First-principles data

Formula	Space group	System	Theory	Remark	E(ε) − E(0) [meV/atom]
Fe7Pt	#65	+2% biaxial (010) strain at constant perpendicular cell length	DFT-PBEsol	doubtful	13.08